DFT results

MgSiO$_{3}$ in non-crystalline form, reaction Si-O + H2 → Si-H + H-O of one molecule with one Si-O bond, at one 1.63 Å bond picked as typical, with the attacked Si bonded to 4 O, and the leaving O to 1 Si and 2 Mg at angles of 117° and 125° to the bond by rev-vdW-DF2 on r2SCAN+rVV10 geometries (remark: the same calculation in r2SCAN+rVV10 missed its lab check on reaction energies; a learned potential made the glass; other bonds change too; the search is unsure in glasses with a metal) => ΔE$_{r}$ with respect to the isolated gas molecule and the empty glass host (exothermic if < 0) 1.85 eV
α-cristobalite SiO2(101) with 4.9 single silanols per nm², reaction O-H* + SiMe3(NHSiMe3) + MeNH2 → O-SiMe3* + SiMe3(NH2) + MeNH2 (first ligand exchange), 1.63 nm² cell by r2SCAN+rVV10 (remark: not checked against measurements; the by-product is still bonded) => relative energy of the adsorbed product state before desorption (separated reactants = 0) -0.90 eV, desorption energy of the two gas-phase products 0.16 eV
CH$_{2}$C(C)CH$_{2}$(ads) → CH$_{2}$CC(ads) + CH$_{2}$(ads) on NiAl(100) with Al termination by RPBE//rev-vdW-DF2 (remark: not checked against measurements) => ΔE$_{rxn}$ (species adsorbed separately) 0.15 eV
the reaction NiCl2* + SiCl3* → NiCl* + SiCl4* on Ni/Si-terminated NiSi(010) (axes b < a < c) by r2SCAN+rVV10//rev-vdW-DF2 (remark: this method puts whole depositions too far uphill) => ΔE$_{rxn}$ (species adsorbed separately) 0.83 eV